First-principles data

| formula | method | ΔE vs. FCC [meV atom⁻¹] |
|---|---|---|
| body-centered cubic platinum | GFN1-xTB (tight binding) | 5.36 |